{"compound": "monoclinic HfO₂", "system": "N–vacancy defect pair (N_{O}–V_{O}), defect charge +1, O sites with CN = 3 (host O–Hf 2.04–2.14 Å) and CN = 4 (host O–Hf 2.14–2.25 Å)", "method": "r²SCAN", "average Bader charge of 2 O atoms 3.0 Å from the defect center [e]": -1.33, "Bader partial charge q on one hafnium atom lying 3.2 Å from the defect center [e]": 2.63, "Bader partial charge q on one oxygen atom lying 3.3 Å from the defect center [e]": -1.35, "Bader partial charge q on one hafnium atom lying 3.3 Å from the defect center [e]": 2.59, "Bader partial charge q on one oxygen atom lying 3.4 Å from the defect center [e]": -1.30, "Bader partial charge q on one oxygen atom lying 3.9 Å from the defect center [e]": -1.34}